{"formula": "SrTiO2", "sg": "R3m", "xc": "r2SCAN", "magnetization M [μB per atom]": 0.0}
{"formula": "MnFeAl2Sn2", "sg": "P-4m2", "case": "-1.2% biaxial strain in the (001) plane", "xc": "LDA", "magnetization M [μB per atom]": 0.4}
{"formula": "TiNbRuCo", "sg": "P4mm", "xc": "LDA (VWN)", "magnetization M [μB per atom]": 0.3}
{"formula": "beta-MnO2", "sg": "P42/mnm", "xc": "PBE", "magnetization M [μB per atom]": 0.0}
{"formula": "BaFe2TiO6", "sg": "R3", "xc": "HSE06", "magnetization M [μB per atom]": 0.0}
{"formula": "Mn2CoPd", "sg": "P4/mmm", "xc": "r2SCAN", "magnetization M [μB per atom]": 2.4}
{"formula": "Sn2HfRuO6", "sg": "C2/m", "xc": "PBE", "magnetization M [μB per atom]": 0.2}
{"formula": "LiMoP2O8", "sg": "P21/c", "xc": "r2SCAN", "magnetization M [μB per atom]": 0.1}